| Compound | Space group | Theory | Directionally averaged hole effective mass (harmonic mean) [m₀] |
|---|---|---|---|
| disodium sulfide | Pnma | PBEsol | 0.717 |